{"formula": "ordered Mg0.5Cd0.5Te", "sg": "Pmc2_1, No. 26", "xc": "PBEsol", "formation energy [eV per atom]": -0.60}
{"formula": "RhNi2Mg3", "sg": "P4/mmm", "xc": "r²SCAN+rVV10", "formation energy [eV per atom]": -0.21}
{"formula": "RuV2", "sg": "P4/mmm, No. 123", "xc": "optB86b-vdW", "formation energy [eV per atom]": -0.28}
{"formula": "AlY4Mg3", "sg": "P4/mmm, No. 123", "xc": "rSCAN", "formation energy [eV per atom]": -0.23}
{"formula": "TlIn3P2Bi2", "sg": "C2, No. 5", "xc": "HSE06", "formation energy [eV per atom]": -0.07}
{"formula": "AuNa2As", "sg": "Cmcm, No. 63", "xc": "LDA", "remark": "doubtful: it includes the strain energy of another functional's geometry", "formation energy [eV per atom]": -0.46}
{"formula": "La2AlSbTe6", "sg": "Cm", "xc": "LDA", "formation energy [eV per atom]": -0.79}
{"formula": "ZrSi", "sg": "Pm-3m, No. 221", "xc": "PET-OMAD-S (machine-learned potential)", "formation energy [eV per atom]": -0.46, "experiment": "ZrSi (phase not stated): formation enthalpy -154.9 kJ/mol"}
{"formula": "CdHg2S3", "sg": "Imm2", "xc": "PET-OMat-S (machine-learned potential)", "formation energy [eV per atom]": -0.30}
{"formula": "orthorhombic CaCl2", "sg": "Pnnm, No. 58", "xc": "LDA", "formation energy [eV per atom]": -2.63, "experiment": "formation enthalpy -795 kJ/mol (standard enthalpy, from Born-Haber cycle data)"}
{"formula": "SnGaZn", "sg": "Fmmm, No. 69", "xc": "BLYP", "remark": "doubtful: it includes the strain energy of another functional's geometry", "formation energy [eV per atom]": 0.16}
{"formula": "Ga3AlTeSe2S", "sg": "Pm, No. 6", "xc": "rVV10", "formation energy [eV per atom]": -0.57}
{"formula": "NiCuSn", "sg": "I4/mmm", "xc": "PBEsol", "formation energy [eV per atom]": -0.15}
{"formula": "CrTa7", "sg": "Cmmm, No. 65", "xc": "SevenNet-0 (machine-learned potential)", "formation energy [eV per atom]": 0.01}
{"formula": "BaCaPI", "sg": "R3m", "xc": "AM05", "formation energy [eV per atom]": -1.58}
{"formula": "Au2WNb2", "sg": "I4/mmm, No. 139", "xc": "r2SCAN", "formation energy [eV per atom]": -0.14}